DFT (r2SCAN) gives Cu substituting for Al at the coincidence θ-CuAl₂–TaN interface (Al-terminated CuAl₂(001), Ta-terminated WC-type TaN(0001)) (substituting on the most open Al site, one antisite atom per 1.08 nm², matched at 3:15 surface cells, rotated by 15°, TaN strained by 0.1% and -3.7%) (remark: not checked against measurements; an idealized interface, with no sites tried inside the TaN) an energy change on moving the solute from a substitutional site in bulk CuAl₂ to the segregation site of -0.12 eV.